PBEsol on HSE06 geometries gives interstitial Ta in 4H-silicon carbide (No. 186) (4H stacking, Q = +2 e, electron spin 1/2, symmetry ≈ Cs) a combined contribution of all carbon atoms to the net spin magnetisation of 0.42 electrons, a combined contribution of all silicon atoms to the net spin magnetisation of 0.27 electrons and a combined contribution of all tantalum atoms to the net spin magnetisation of 0.32 electrons.